Crystal	Case	Theory	Remark	log10 of the net turnover frequency in s⁻¹ at 150 °C, neglecting competing reactions	log10 of the net turnover frequency in s⁻¹ at 250 °C, neglecting competing reactions	log10 of the net turnover frequency in s⁻¹ at 350 °C, neglecting competing reactions
amorphous SiO2 with 4.1 OH/nm²	reaction O-H* + Ru(EtCp)2 → O-Ru(EtCp)* + EtCpH (Ru(EtCp)2 = bis(ethylcyclopentadienyl)ruthenium) at a full inhibitor layer of (dimethylamino)dimethyl(3,3,3-trifluoropropyl)silane (bound by SiMe2(C2H4CF3)(NMe2) + H* → SiC5H10F3* + C2H7N; 2.1 per nm²), 1.45 nm² cell, gas at 10 Pa	transition-state theory on ωB97M-V//r2SCAN+rVV10	not checked against measurements; an unconfirmed saddle; one patch of a glass that a learned potential made; the separated products may be too high; the slab has a lower form; with estimated vibrations	-29.4	-24.4	-21.0